Simulation summary

Within r2SCAN+D3(BJ)-ATM, the (11-20) surface of Cd3STe2 (space group P3m1) (6.6 Å film) is found to have a computed E<sub>g</sub> of 1.92 eV. The (110) facet of magnesium mercury telluride (MgHgTe<sub>2</sub>) (space group I-42d) (slab thickness = 11.4 Å) was studied in r2SCAN+D3(BJ), where its ionisation energy equals 5.57 eV. The (001) facet of yttrium tin telluride (Y<sub>2</sub>SnTe<sub>4</sub>) (space group C2/m) (slab thickness = 20.3 Å) was studied in DFT (r2SCAN), where its ionisation energy equals 5.18 eV. Within r2SCAN+D3(BJ)+SOC, a sheet of RhSbS<sub>3</sub> (space group P2<sub>1</sub>/m) (1L) is found to have a computed E<sub>g</sub> of 0.44 eV. A neutral Ag monovacancy (site 1 of 6) in Ag-Al compound Ag<sub>6</sub>Al<sub>5</sub> (space group Cm) (cell size N<sub>atoms</sub> = 33) was studied in DFT (r2SCAN), where its electronic density of states near the Fermi level (within about 0.4 eV) equals 0.302 states/eV per atom. Within BEEF-vdW, a Pd-on-Ir substitution in Sc-Ir-In compound Sc<sub>4</sub>Ir<sub>2</sub>In (space group R-3m) (on 1 of 8 sublattice sites) is found to have an electronic density of states near the Fermi level (within about 0.4 eV) of 0.652 states/eV per atom. The (110) facet of Hf-Zr-Fe compound Hf<sub>3</sub>ZrFe<sub>4</sub> (space group P4/mmm) (slab thickness = 4.4 Å) was studied in hybrid DFT (HSE06), where its degree of spin polarisation around E<sub>F</sub> equals -23.21 % and its largest atomic spin magnetic moment equals 2.788 Bohr magnetons. Within DFT (r2SCAN), a (110) film of Sc-Ni-Ag compound Sc<sub>5</sub>NiAg<sub>4</sub> (slab thickness of about 9 Å, indexed in the ordered cell, Ag atoms nearest the surface replaced with Cu) is found to have a computed E<sub>g</sub> of 0.00 eV. A Bi-on-Hf substitution in hafnium zirconium nitride (HfZr<sub>4</sub>N<sub>4</sub>) (space group I4/m) (on 1 of 4 sublattice sites) was studied in DFT (r2SCAN), where its substitution energy equals 4.95 eV. Within DFT (PBEsol), the (11-20) facet of Pt-Ni compound Pt<sub>3</sub>Ni<sub>5</sub> (space group R3m) (slab thickness = 4.0 Å) is found to have a specific surface energy of 2.38 J m-2. TiNb3 (space group Fm-3m) was studied in hybrid DFT (HSE06), where its electronic density of states near the Fermi level (within about 0.4 eV) equals 1.381 states/eV per atom. Within DFT (r2SCAN), rubidium manganese mercury chloride (Rb<sub>2</sub>MnHgCl<sub>6</sub>) (space group R-3) (remark: not the ground state; doubtful) is found to have a hole effective mass (harmonic mean over directions) of 0.631 m₀. Within hybrid DFT (HSE06), neutral Hf on the La site in La-Hf-Ir compound LaHf<sub>2</sub>Ir<sub>2</sub> (space group I4/mmm) (supercell size: 25 atoms, reference: pure elements) (remark: doubtful: it includes the strain energy of another functional's geometry) is found to have a formation enthalpy of 1.61 eV. The (100) surface of ZrPd3 (space group I4/mmm) (5.9 Å film) was studied in hybrid DFT (HSE06), where its electron work function equals 4.20 eV. Within DD-RSH-CAM, rubidium magnesium arsenide (RbMg<sub>4</sub>As<sub>3</sub>) (space group P4/mmm) is found to have a computed E<sub>g</sub> of 1.98 eV. Within HSE06+D3, Bi<sub>2</sub>Sb<sub>2</sub>S<sub>3</sub>Te<sub>3</sub> (space group Pm) is found to have a computed E<sub>g</sub> of 0.60 eV. Neutral Se on the Pb site in lead selenide (PbSe) (space group P-3m1) (cell size N<sub>atoms</sub> = 36) was studied in DFT (r2SCAN) (remark: doubtful: the cell's symmetry or starting geometry may have kept it from a lower structure), where its avg. 1NN radial relaxation around the defect (+ outward, − inward) equals 0.052 Å and its largest displacement of a host atom equals 0.204 Å. Sn<sub>2</sub>Si<sub>5</sub>CGe<sub>6</sub> (space group P1) was studied in hybrid DFT (HSE06), where its computed highest occupied to lowest unoccupied eigenvalue gap equals 0.035 eV. Within hybrid DFT (HSE06), a Cd-on-Si substitution in B20 NiSi (on 1 of 16 sublattice sites) (remark: doubtful: it includes the strain energy of another functional's geometry) is found to have a substitution energy of 0.33 eV. Within DFT (PBEsol), a Pb-on-Bi substitution in scandium bismuth arsenide (Sc<sub>4</sub>BiAs<sub>2</sub>) (space group P2<sub>1</sub>/m) (on 1 of 4 sublattice sites) is found to have an electronic density of states near the Fermi level (within about 0.4 eV) of 0.646 states/eV per atom. A neutral Mo-on-Ta antisite (site 2 of 2) in ZrTa2MoS8 (space group Pmm2) (24-atom cell) was studied in rVV10, where its electronic density of states near the Fermi level (within about 0.4 eV) equals 0.386 states/eV per atom, its degree of spin polarisation around E<sub>F</sub> equals 14.79 %, its M<sub>tot</sub> per cell equals 1.972 Bohr magnetons and its largest atomic spin magnetic moment equals 0.317 Bohr magnetons. Within hybrid DFT (HSE06), a (101) film of Hf-Ru-Pd compound Hf<sub>3</sub>Ru<sub>2</sub>Pd (roughly 12 Å in thickness, corresponding to a {310} face of the cubic parent) is found to have an electron work function of 3.58 eV. The (110) surface of half-Heusler ZrIrAs (space group F-43m) (17.2 Å film) was studied in SevenNet-l3i5 (machine-learned potential), where its specific surface energy equals 1.29 J m-2. Within DFT (r2SCAN), cobalt palladium zirconium silicide (Co<sub>3</sub>PdZr<sub>2</sub>Si<sub>4</sub>) (space group C222) is found to have a volume of 13.9 Å3/atom.